DFT results

According to r2SCAN meta-GGA, Be on Al's site in wurtzite AlN in P63mc (charge -1) has a Be displacement from the ideal lattice site of 0.03 Å.